Computed values

r2SCAN on HSE06 geometries predicts that an interstitial Nb atom (Nb$_\text{i}$) in Si (charge +2, spin 3/2, about Td symmetry, nucleus: Si with 4 Si at 2.35 to 2.36 Å, 5.96 Å from the atom with the most spin, mean of 12 alike) (remark: sensitive to the k-mesh; the isotropic part lacks core polarization) has an A$_{iso}$(²⁹Si) of -2.22 MHz and an A$_{dip}$(²⁹Si) (A∥ = A$_{iso}$ + 2A_dip) of -0.41 MHz.